Calculated properties

compound, method, remark, result
titanium vacancy in free-standing single-layer TiS3, HSE06, the same atoms are lower as another defect; not checked against measurements, "formation energy of the neutral defect relative to hcp Ti 6.57 eV; E_form of the neutral defect, Ti-rich 6.57 eV; E_form of the neutral defect, S-rich 2.08 eV"
Ge-for-S substitution in suspended single-layer GeS with puckered (phosphorene-like) structure, r²SCAN+rVV10, the same atoms are lower as another defect; not checked against measurements, "formation energy when neutral (from diamond-structure Ge and α-S) 2.50 eV; E_form of the neutral defect, Ge-rich 2.18 eV; E_form of the neutral defect, S-rich 2.82 eV"
adatom of Au on free-standing monolayer MoS2 (2H) under 2% biaxial compression, rev-vdW-DF2, not checked against measurements, formation enthalpy of the neutral defect with respect to fcc Au 2.48 eV
Cl on S's site in free-standing monolayer WS2 (2H) under 4% biaxial tension, rev-vdW-DF2, "depends on the cell's size; a lower bound, as the guest's own compounds aren't counted; not checked against measurements", "ΔEf, neutral charge state, W-rich, Cl supplied by Cl2 gas 0.03 eV; ΔEf, neutral charge state, S-rich, Cl supplied by Cl2 gas 1.21 eV"